bare amorphous HfO2, reaction Hf* + CF3COOH(g) → Hf(CF3COO)* + H* (on O) at a top Hf atom (originally bonded to 5 O), 1.19 nm² cell | RPBE//r2SCAN+rVV10 (remark: not checked against measurements; one patch of a glass that a learned potential made) | ΔE of ligand uptake -1.64 eV
hydroxylated monoclinic ZrO2(-111), with 4.5 bridging OH per nm², band of the umbrella of CH3 bonded to Si (3 modes per cell) at the reacting site after the step O-H* + SiMe3(NMe2) → O-SiMe3* + HNMe2, 1.3 nm² cell | PBEsol (remark: not checked against measurements; the product may have lower forms; rough, from few k-points) | infrared intensity per cell, sum of the two in-plane polarizations 86 km/mol
gaseous hydridodimethylaluminium (AlHMe2), Al atom (bonded to H and 2 C), isolated molecule | HSE06 ΔSCF on r2SCAN+rVV10 geometries (remark: its lab check passed, but lacked some of these elements) | Al 2p3/2 CLS relative to Al coordinated to 3 Cl in an isolated AlCl₃ molecule -2.88 eV
one Au atom on a free-standing pristine MoS₂ monolayer with the trigonal prismatic 1H structure, at the transition state for passing through | r2SCAN+rVV10 | distance from the sheet's mid-plane 0.00 Å | electrons lost by Au according to Bader charge analysis -0.13 e | Hirshfeld spin moment of Au 0.07 μB | net magnetic moment (spin) 1 μB | shortest Au–S distance d_min 2.36 Å | shortest Au–Mo distance d_min 2.45 Å
aqueous cleavage of the Si-As bond of SiH2(OH)-AsH2 (a cluster model of arsenic-doped silicon) by HF, 3 further explicit waters, etchant at 1 mol/L, associative path | ωB97M-V/C-PCM//B3LYP-D4 (remark: this method missed its lab check) | activation free energy at 25 °C (largest rise from the reactants or any earlier minimum) 60.7 kJ/mol | log10 of the Eyring rate constant per bond (s⁻¹) at 25 °C and 1 M etchant 2.2
amorphous gallium zinc oxide with an atomic Ga:Zn ratio of 1:5, Zn atom (neighbours O at 1.96, 2.03, 2.04 and 2.07 Å; nearest metal Zn at 3.05 Å; 2.4 Å from the defect) at interstitial H (charge +1; as a hydroxyl; nearest metals Zn at 2.4 Å, Zn at 2.4 Å, Zn at 2.6 Å, Zn at 2.8 Å and Zn at 2.8 Å) | r2SCAN ΔSCF (remark: not checked against measurements; a learned potential made the glass; includes a lasting rearrangement of the glass; without the cell's charged background, about 0.2 eV higher per unit of positive charge) | Zn 2p chemical shift in binding energy, referenced to the average of all Zn sites in the defect-free film 0.65 eV
CCHCHCCHC(ads) on Co(0001) | rev-vdW-DF2 (remark: this method missed its lab check) | E_f (vs. CH₄(g), H₂(g)) 6.92 eV
gaseous BMe(NMe2)⁻, anion of: (dimethylamido)(methyl)boron | ωB97M-V//ωB97X-D3(BJ) (remark: more diffuse functions might bind the anion more; the ion is at best metastable) | lowest-energy spin multiplicity 1
rock-salt MgO with 2 Be for Mg in 16 formula units, one quasi-random cell, (001) film at +2% biaxial strain, space group P1, pseudocubic axes a ≤ b | LDA (remark: the same calculation in r2SCAN+rVV10 missed its lab check; r2SCAN+rVV10 missed a lab check of how strain shifts anatase's soft mode) | frequency of the soft mode polarized along a 400 cm^-1 | ω_soft (E ∥ b) 377 cm^-1 | frequency of the soft mode polarized along c 486 cm^-1 | a-axis soft-mode contribution normalized to the a-axis ionic dielectric constant 0.10 | soft-mode fraction of the ionic dielectric constant along b 0.25 | Δε_soft/ε_ion along c 0.22
wz-AlN:Be,Ti with 16.7% Be and 16.7% Ti as percentages of all cation sites, stress-free, one quasi-random Al32Be8Ti8N48 cell | r2SCAN | static dielectric constant in the c-plane, strain-clamped 10.32 | ε33^S (static) 13.96
regular O site near the interface between amorphous InGaZn₄O₇ and amorphous Al₂O₃ on top of it, 0.7 Å into the amorphous Al2O3 from interface 1, total charge +1, reaction: O-H → H on another O, sought towards the channel's middle | r2SCAN (remark: one path at one site in one model; only H's modes are counted; not checked against measurements) | ΔZPE of the forward barrier for H -0.120 eV | ZPE correction to the forward barrier (D) -0.085 eV | zero-point correction to the reverse barrier with hydrogen -0.135 eV | ΔZPE of the reverse barrier with deuterium -0.096 eV | ΔZPE of reaction for H 0.015 eV | zero-point energy contribution to ΔE of reaction, with deuterium 0.011 eV
dissociation of adsorbed CHF₂ into adsorbed CF₂ and H on Rh(111) | RPBE//rev-vdW-DF2 (remark: not checked against measurements) | ΔE_rxn (species adsorbed separately) -0.23 eV
gas-phase dissociative electron attachment e⁻ + SnMe3(O2CH) → SnMe3 + O2CH⁻ | B2GP-PLYP-D3(BJ)//ωB97X-D3(BJ) (remark: not checked against measurements) | thermochemical threshold at 0 K 0.82 eV
Si(100)-(2×1):H,OH with one of each on every dimer and all OH along the same edge of the row, N atom (bonded to 2 C and Ta; N-C 1.45 to 1.46 Å, N-Ta 1.98 Å) of intact adsorbed Ta(NMe2)5, coverage 0.85 per nm² | r2SCAN on r2SCAN+rVV10 geometries | net Bader charge of the nitrogen atom in the ground state -1.26 e | Bader charge on N in the core-hole state, including the charge of the hole -1.19 e | screening electrons gained by the adsorbate with the core hole (Bader count, which overstates charge transfer) 0.12
low quartz (silicon dioxide), magnesium–vacancy defect pair (Mg_Si–V_O), charge +1, spin 1/2, about C1 symmetry, nucleus: Si with 4 O at 1.58 to 1.81 Å, part of the defect, 5.81 Å from the atom with the most spin | DD-PBE0 on HSE06 geometries (remark: HSE06, which gave the structure, may spread the hole too far) | site spin magnetisation (Voronoi-cell integration) 0.000 electrons
W (wolfram) (Im3̄m), in shear on (123) along [-1-11], other stresses relaxed | PBEsol (remark: the same calculation in r2SCAN missed its lab check) | theoretical shear strength at the first true-stress peak 18.3 GPa
RuSi (ruthenium monosilicide) (Pm3̄m), bound F–vacancy pair, with the vacancy on the Ru site,, F next to 3 Si and 1 Ru, including the vacancy's formation, F taken from F2 gas, removed Ru referred to the pure element | PBEsol on rescaled r2SCAN geometries (remark: not checked against measurements) | dissolution energy neglecting zero-point vibrations 1.59 eV | solution energy with zero-point vibrational energy (ZPVE) evaluated at the r2SCAN level 1.60 eV
interstitial Ca atom in normal-density a-SiO₂ generated by bond switching, charge +2, Fermi level at mid-gap, mean over cells' lowest sites | PBEsol on r2SCAN geometries (remark: not checked against measurements; the glass is a bond-switching model) | solution energy relative to bulk Ca -1.78 eV | E_sol vs. isolated Ca atom -3.89 eV
OH- and NH-terminated β-Si₃N₄(0001) (6.0 OH/nm², 6.0 NH/nm²), reaction O-H* + Mo(cht)(CO)3 → O-Mo(CO)3(cht·H)* (Mo(cht)(CO)3 = tricarbonyl(cycloheptatriene)molybdenum), 1.50 nm² cell | ωB97M-V//r2SCAN+rVV10 (remark: not checked against measurements; the slab has a lower form) | energy of the adsorbed products relative to the separated reactants -0.73 eV
a free-standing (101) film of 8 cation layers cut from polar orthorhombic (Pca21) Hf0.5Zr0.5O2, polar axis c, Hf and Zr in alternate planes, with 2 × (O replaced by 2 F) on each face per 37 Å² cell | r2SCAN on r2SCAN+rVV10 geometries (remark: not checked against measurements) | energy of the parent bulk crystal relative to the bulk monoclinic (P21/c) phase 54.6 meV per cation
aqueous cleavage of the Ti-N bond of Ti(NH2)3-NHTi(NH2)3 (a cluster model of a nitrogen-rich nitride of Ti) by HF, 3 further explicit waters, etchant at 1 mol/L, a path on which the metal first binds the new group | ωB97M-V/SMD//B3LYP-D4 (remark: this method missed its lab check; the metal has fewer neighbors than in many solids, so may react far more easily than its film; the metal may hold too few waters; ωB97M-V's barriers on metals are below measured ones; forms with a further bridge, which can be much lower, were left out) | ΔE‡_elec(gas) contribution to ΔG‡ (25 °C) -5.8 kJ/mol | continuum solvation contribution to the Gibbs energy of activation at 25 °C 58.5 kJ/mol | zero-point correction to the Gibbs free energy barrier at 25 °C -12.4 kJ/mol | thermal enthalpy contribution to the Gibbs free energy of activation at 25 °C 0.5 kJ/mol | entropy term (-TΔS) of the free energy barrier at 25 °C -0.1 kJ/mol
splitting of surface-bound H₂O into adsorbed OH and one hydrogen adatom on the silicon-terminated (112) face of tetragonal MoSi₂ precovered with 12.1 oxygen atoms per square nanometer, 1.24 nm² cell | r2SCAN+rVV10//rev-vdW-DF2 (remark: the same calculation in rev-vdW-DF2 missed its lab check on clean surfaces' barriers; the layer has a lower arrangement that the search missed; the surface itself rearranges; may include a further rebuilding of the surface; any barrier to entering the layer is left out) | transition-state energy relative to the gas-phase reactant -0.79 eV
gas-phase reaction Mo(cyclo[CH2CHCHCHCHCHCH])(CO)2 + SiH3OH → MoH(cyclo[CH2CHCHCHCHCHCH])(OSiH3)(CO)2, second reactant: a molecular model of a lone silanol, in its smallest model; surface modeled: silica | transition-state theory with Eckart tunneling on ωB97M-V//ωB97X-D3(BJ) (remark: not checked against measurements) | log10 of the per-collision reaction probability at 100 °C in the high-pressure limit -6.6 | log10 of the per-collision reaction probability at 200 °C in the high-pressure limit -6.5 | log10 of the per-collision reaction probability at 300 °C in the high-pressure limit -6.4 | log10 of the per-collision reaction probability at 400 °C in the high-pressure limit -6.3
non-crystalline SiC hydrogenated to 42 at.% H (cell formula Si₄₀C₄₄H₆₀), one CO2 molecule, at one cell's bottleneck, in a ring of 9 Si and 9 C atoms, centred 1.19 Å from the nearest atom of the undisturbed glass, closest contact C to H 1.90 Å, at the transition state | r2SCAN+rVV10 (remark: the glass is a bond-switching model; for the intact gas, which may also react with the glass) | 7th highest guest harmonic frequency in the frozen-host approximation 210 cm^-1 | 8th highest guest harmonic frequency in the frozen-host approximation 170 cm^-1
one Cr atom on free-standing monolayer h-BN with a single B vacancy, at 4% biaxial tension, where it lands, in a periodic sheet of 71 atoms | HSE06+rVV10 on r2SCAN+rVV10 geometries | absolute HOMO level on the vacuum scale, atom side -6.16 eV | ε_LUMO relative to E_vac on the atom's side -2.19 eV
B2 PdIn, r2SCAN structure | HSE06 + Boltzmann transport with a constant mean free path (remark: not checked against measurements) | transverse Lorentz-force magnetoresistance Δρ/ρ (mean over three axes, B × MFP = 100 T nm) 0.49 % | transverse Lorentz-force magnetoresistance Δρ/ρ (mean over three axes, B × MFP = 1000 T nm) 15 % | orbital LMR at B × MFP = 100 T nm (mean of three axes) 0.14 % | orbital LMR at B × MFP = 1000 T nm (mean of three axes) 6.2 %
gas-phase dissociative ionization e⁻ + Si(nPr)Cl → Si(nPr)⁺ + Cl + 2 e⁻ | r2SCAN-D4//ωB97X-D3(BJ) (remark: not checked against measurements) | thermochemical threshold at 0 K 11.20 eV
amorphous mixed oxide of indium, gallium and zinc in the atomic proportions 1:4:1, Ga atom (bonded to 4 O; 3.43 Å from the defect) at interstitial H (charge +1; as a hydroxyl; nearest metals Ga at 2.5 Å, Ga at 2.5 Å, Ga at 2.7 Å, Ga at 2.7 Å and Ga at 2.8 Å) | r2SCAN (remark: such values missed their lab check; a learned potential made the glass) | NQCC C_Q for Ga-71 16.8 MHz | quadrupolar asymmetry parameter ηQ 0.24
Al in place of Hf paired with a vacancy of O at the 180° domain wall on (010) in polar orthorhombic (Pca21) Hf0.5Zr0.5O2, with the tetragonal pattern reversed and the polar layers in register, which is locally Pbca, cations ordered in planes that alternate along c, charge +1, defect at (0, 0, 0) and (-0.25, -0.25, -0.25) of the non-polar parent's cell, 3-fold O site, one defect per 53 Å² of wall | HSE06 on r2SCAN+rVV10 geometries (remark: not checked against measurements; the defect partly reverses its neighbours; the defect changes its form as the wall passes; the defect's form is only metastable; uncorrected for its images' field, which can attract the wall) | absolute difference in defect energy between the two domains 0.221 eV
one vanadium atom on an unsupported, defect-free monolayer of InSe, where it lands, in a periodic sheet of 64 atoms | r2SCAN+rVV10 (remark: the spin state depends on the k-mesh) | absolute HOMO level on the vacuum scale, atom side -4.08 eV | ε_LUMO relative to E_vac on the atom's side -3.92 eV
amorphous mixed oxide of indium, gallium and zinc in the atomic proportions 3:1:2, In atom (neighbours O at 2.04, 2.08, 2.19 and 2.20 Å; nearest metal Zn at 3.01 Å; 1.9 Å from the defect) with the most spin in its sphere at an O vacancy (charge +1; the missing O was bonded to 4 In; nearest metals In at 1.9 Å, In at 2.2 Å, In at 2.3 Å, In at 2.4 Å and Ga at 3.4 Å) | LAK on r2SCAN geometries (remark: not checked against measurements; a learned potential made the glass; it may ionize in a larger cell; the isotropic part lacks core polarization) | A_iso(¹¹⁵In) 2724 MHz | principal ¹¹⁵In hyperfine coupling constant of least magnitude 2641 MHz | intermediate-magnitude principal value of the ¹¹⁵In hyperfine tensor 2647 MHz | strongest principal hyperfine coupling to the indium-115 nucleus 2884 MHz
aqueous conversion of [NbO(OH)2(H2O)3]⁺ (distorted octahedral, singlet) to [NbO(OH)2(H2O)2]⁺ (trigonal bipyramidal, singlet), balanced by liquid water | r2SCAN-D4/SMD//B3LYP-D4 with no outer waters (remark: not checked against measurements) | ΔG°(25 °C) 21.5 kJ/mol